Simulation summary

1. Ca2Pt3O8 (space group No. 166): r2SCAN density 7.67 g/cm³, energy above competing phases -19 meV/atom, cohesive energy 4.92 eV/atom